Computed values

We ran AFQMC on cohesion (against r²SCAN+rVV10) on tetragonal Al2BiP (aluminum bismuth phosphide) in I-42d and found that its correction by AFQMC to the cohesive energy is -0.04 eV per atom.
We ran r2SCAN on monoclinic GdSbO3 in P2_1/m and found that its formation energy is -2.52 eV per atom.
When Ba2Ti2Te5 in P212121 is calculated with r2SCAN, the largest atomic moment is 0.83 μB and the magnetisation is 0.00 T.
We ran r2SCAN on tetragonal KSrV2O5F in P4/mmm and found that its bulk modulus is 160 GPa.